Calculated properties

AlN, calcium–beryllium complex (Ca(Al)–Be(Al)), charge -1, spin 1/2, about C1 symmetry, nucleus: Al with 4 N at 1.85 to 1.92 Å, 1.92 Å from the atom with the most spin by PBEsol on HSE06 geometries -> aluminum-27 nuclear quadrupole coupling eQV_zz/h 4.96 MHz, spin-up minus spin-down electron count in the atom's Voronoi cell 0.004 electrons